Computed values

Task: estimate the r2SCAN+rVV10 result for PtCoO₂(011̄2) [R3̄m] on top of titanium dioxide (100) [P4₂/mnm] (remark: this method failed a lab check: work of separation).
Answer: separation work 0.756 J m⁻²

Q: What does r2SCAN+rVV10 give for F-43m GaAs(100) on I4/mmm Ba3In2O6(001)?
A: The separation work is 1.00 J m⁻², the shortest film–substrate distance is 1.90 Å and the interface dipole is 2.15 eV.

Q: What does r2SCAN+rVV10 give for chromium aluminum carbide (0001) [P6₃/mmc] on top of indium monoselenide (0001) [P6̄m2] (remark: this method failed a lab check: work of separation)?
A: The separation work is 1.78 J m⁻².

Q: What does r2SCAN+rVV10 give for potassium magnesium hydride (110) [Pm3̄m] on top of silicon(110) [Fd3̄m]?
A: The separation work is 1.76 J m⁻², the shortest film–substrate distance is 1.52 Å and the interface dipole is -2.09 eV.

Task: estimate the r2SCAN+rVV10 result for LuPd(110) [Pm3̄m] on top of strontium stannate (001) [Pnma] (remark: this method failed a lab check: work of separation).
Answer: separation work 3.48 J m⁻²

Q: What does r2SCAN+rVV10 give for Pmc21 AlGaN2(100) [wurtzite (11-20)] on P63mc GaN(11-20), fit 2?
A: The separation work is 4.71 J m⁻², the shortest film–substrate distance is 1.89 Å and the interface dipole is -0.332 eV.

Task: estimate the r2SCAN+rVV10 result for gold(111) [Fm3̄m] on top of aluminum fluoride (101̄1) [R3̄c], fit 2 (remark: this method failed a lab check: work of separation).
Answer: separation work 0.239 J m⁻²

Q: What does r2SCAN+rVV10 give for Na₃OCl(100) [Pm3̄m] on top of NaScO₂(101̄4) [R3̄m]?
A: The separation work is 1.21 J m⁻², the shortest film–substrate distance is 2.09 Å and the interface dipole is -0.368 eV.

Q: What does r2SCAN+rVV10 give for Pm-3m LuPd(100) on C2/c Y2MoO6(110) (remark: this method failed a lab check: work of separation)?
A: The separation work is 3.36 J m⁻².

Q: What does r2SCAN+rVV10 give for lanthanum niobate (110) [C2/c] on top of germanium(111) [Fd3̄m], fit 2?
A: The separation work is 0.890 J m⁻², the shortest film–substrate distance is 1.87 Å and the interface dipole is -1.94 eV.

Q: What does r2SCAN+rVV10 give for tantalum carbide (100) [Fm3̄m] on top of aluminum(100) [Fm3̄m]?
A: The separation work is 1.64 J m⁻², the shortest film–substrate distance is 2.28 Å and the contact potential difference Φ(TaC) − Φ(Al) is -0.692 eV.

Q: What does r2SCAN+rVV10 give for xenon(100) [Fm3̄m] on top of Ca₄Bi₂O(001) [I4/mmm]?
A: The separation work is 0.148 J m⁻², the shortest film–substrate distance is 3.48 Å and the interface dipole is -0.343 eV.

Q: What does r2SCAN+rVV10 give for dimolybdenum nitride (001) [I4₁/amd] on top of tantalum nitride (100) [Fm3̄m]?
A: The separation work is 4.31 J m⁻², the shortest film–substrate distance is 2.09 Å and the contact potential difference Φ(Mo₂N) − Φ(TaN) is 0.551 eV.

Task: estimate the r2SCAN+rVV10 result for sodium(110) [Im3̄m] on top of Cu₆Sn₅(100) [C2/c].
Answer: separation work 1.21 J m⁻², shortest film–substrate distance 2.76 Å and contact potential difference Φ(Na) − Φ(Cu₆Sn₅) -1.67 eV

Q: What does r2SCAN+rVV10 give for palladium(100) [Fm3̄m] on top of PdHg(111) [P4/mmm]?
A: The separation work is 2.89 J m⁻², the shortest film–substrate distance is 2.60 Å and the contact potential difference Φ(Pd) − Φ(PdHg) is 0.624 eV.

Q: What does r2SCAN+rVV10 give for aluminum(111) [Fm3̄m] on top of Cu₃Al(001) [Pmmn], fit 3?
A: The separation work is 2.45 J m⁻², the shortest film–substrate distance is 2.39 Å and the contact potential difference Φ(Al) − Φ(Cu₃Al) is -0.794 eV.

Q: What does r2SCAN+rVV10 give for zirconium ditelluride (0001) [P3̄m1] on top of copper(111) [Fm3̄m]?
A: The separation work is 1.15 J m⁻², the shortest film–substrate distance is 2.53 Å and the contact potential difference Φ(ZrTe₂) − Φ(Cu) is 0.00472 eV.

Task: estimate the r2SCAN+rVV10 result for yttrium disilicide (101̄0) [P6/mmm] on top of MnGa(001) [P4/mmm], fit 2.
Answer: separation work 4.09 J m⁻² and shortest film–substrate distance 2.44 Å

Q: What does r2SCAN+rVV10 give for potassium bromide (100) [Fm3̄m] on top of tin dioxide (100) [P4₂/mnm], fit 3?
A: The separation work is 0.339 J m⁻², the shortest film–substrate distance is 2.80 Å and the interface dipole is -1.68 eV.

Task: estimate the r2SCAN+rVV10 result for cuprous oxide (110) [Pn3̄m] on top of CaIn₂P₂(101̄0) [P6₃/mmc].
Answer: separation work 1.12 J m⁻², shortest film–substrate distance 2.17 Å and interface dipole 0.120 eV

Q: What does r2SCAN+rVV10 give for Pm-3m Ni3Ge(110) on Fm-3m Cu(110), fit 4?
A: The separation work is 3.51 J m⁻², the shortest film–substrate distance is 2.32 Å and the contact potential difference Φ(Ni₃Ge) − Φ(Cu) is -0.265 eV.

Task: estimate the r2SCAN+rVV10 result for Im-3m Li(110) on Pnma NiGe(001), fit 3.
Answer: separation work 2.37 J m⁻², shortest film–substrate distance 2.46 Å and contact potential difference Φ(Li) − Φ(NiGe) -1.27 eV

Q: What does r2SCAN+rVV10 give for Fm-3m Au(100) on Fm-3m MgO(100) (remark: this method failed a lab check: work of separation)?
A: The separation work is 0.984 J m⁻².

Q: What does r2SCAN+rVV10 give for P63/mcm Sc5Ge3(0001) on F-43m GaP(111)B (remark: this method failed a lab check: work of separation)?
A: The separation work is 2.63 J m⁻².